DFT results

Task: estimate the r2SCAN-D4//ωB97X-D3(BJ) result for I⁻ formation from gas-phase PtI by electron attachment with loss of atomic Pt (remark: not checked against measurements; includes a large, rough spin-orbit shift; a ground state's spin is unsure).
Answer: thermochemical threshold energy at 0 K -0.40 eV